Calculated properties

According to LAK on r2SCAN geometries, an O atom (bonded to 1 In and 3 Zn; 3.35 Å from the defect) at an O vacancy (charge 0; the missing O was bonded to 3 In; nearest metals In at 1.7 Å, In at 1.9 Å, In at 2.0 Å, Zn at 3.1 Å and Zn at 3.4 Å) in amorphous InGaZnO4 of low density (4.75 g/cm³) (remark: such values missed their lab check; a learned potential made the glass) has a ¹⁷O quadrupole coupling C_Q (eQV_zz/h) of -1.17 MHz.